Task: estimate the r2SCAN result for Yb6NpO12 (ytterbium neptunium oxide) (R-3).
Answer: electron density-of-states effective mass 8.0 mₑ, 300 K effective density of conduction-band states NC 5.7e+20 cm⁻³, energy of the next same-spin conduction band above the lowest conduction band 0.03 eV, E_CBM(opposite spin) − E_CBM 1.25 eV, hole effective mass 9.9 mₑ and valence-band density-of-states effective mass 12 mₑ

Task: estimate the r2SCAN result for Nb6PtAl intermetallic (Pm-3).
Answer: Nb 4d PDOS at EF (states/eV/Nb atom) 1.46, Pt 5d PDOS at EF (states/eV/Pt atom) 0.57 and Al 3p PDOS at EF (states/eV/Al atom) 0.25